At the PET-OMAD-S (machine-learned potential) level, ordered Sn0.6Ge0.4 [Imm2, No. 44] shows a GH of 21.08 GPa, an E_Hill of 54.92 GPa, a highest phonon frequency at q = 0 for the cell used in the calculation of 243.4 1/cm, a Poisson's ratio (Voigt–Reuss–Hill average) of 0.303, a hardness (Vickers, empirical estimate) of 3.183 GPa and an aggregate compressional wave velocity VP of 3.638 km s⁻¹.

According to MACE-MPA-0 (machine-learned potential), Tl2LiAgIBrCl2 [Pmm2] (remark: doubtful: the cell and its end members may not have kept one structure) has an enthalpy of mixing ΔH_mix from the Pmm2 end members Tl2LiAgBr2Cl2 and Tl2LiAgI2Cl2 of -1.734 meV atom⁻¹.